First-principles data

With r²SCANh, we obtain for InAl3Sb2As2 (P1) (remark: doubtful: it includes the strain energy of another functional's geometry) an energy of mixing from InAl3Sb4 and InAl3As4 in the Cm structure of 36.60 meV/atom.